{"compound": "NiCuAl", "space_group": "Cmcm, no. 63", "method": "optB88-vdW", "average DOS within approximately ±0.2 eV of the Fermi level [states/eV per atom]": 0.296}